r2SCAN meta-GGA gives orthorhombic Al3Cu13 (space group Amm2, orthorhombic) a calculated density of 7.87 g/cm³, an energy above the lowest-energy combination of other phases of 29 meV/atom, a cohesive energy E_c of 3.96 eV per atom and a DOS at the Fermi level of 0.30 per eV per atom.
r2SCAN meta-GGA gives hexagonal Mo3MgBaO8 (space group P63mc, hexagonal) a shear modulus of 47 GPa and a Young's modulus of 121 GPa.
AMSET without the carriers' screening of phonons (r²SCAN's bands fitted to HSE06's, with spin-orbit coupling) gives cubic Sn2Ag3Ge3P6 (space group I-43m, cubic) (temperature: 900, bands: hse06, carriers: electrons, doping: 19) an AMSET thermopower at n = 10¹⁹ cm⁻³ and T = 900 K of -267 μV K⁻¹.
r2SCAN meta-GGA gives tetragonal Be4BC (space group P4/mmm, tetragonal) (spin-orbit: if heavy) an electrical resistivity due to phonon scattering at room temperature in the direction of highest conductivity (r²SCAN plus any spin-orbit coupling correction) of 7.53 μΩ·cm, a ratio of worst-direction to best-direction resistivity in r2SCAN, after any SOC correction of 1.52, a phonon-limited resistivity at 77 K from the Ziman formula (r2SCAN, including any spin-orbit correction) of 0.23 μΩ·cm, a (1/ρ)(dρ/dT) of the phonon-limited resistivity at room temperature in r2SCAN with any SOC correction of 0.575 % per K, an electron Drude lifetime τ_D at room temperature from r2SCAN, with spin–orbit correction if any of 15.0 fs and a ħω_p (r2SCAN, incl. any SOC correction) of 6.19 eV.